Simulation summary

crystal	symmetry	method	remark	result
Li2NaRbS2	P4mm, no. 99	hybrid DFT (HSE06)	-	calculated E_g^dir 3.460 eV; harmonic mean of the directional hole effective masses 1.063 mₑ
Cd2HgMgTe4	P3m1, no. 156	DFT-PBEsol	-	E_f -0.43 eV/atom
ordered GaBr0.75Cl0.25	Cm, no. 8	r2SCAN+D3(BJ)	doubtful: it relaxed to a cell whose proportions differ from the given one's by over 8%	cell volume per atom 28.6 Å3/atom
Ag7Pd	Fm-3m, no. 225	hybrid DFT (HSE06)	-	lowest zone-centre optic mode frequency (negative when imaginary) 70.34 cm-1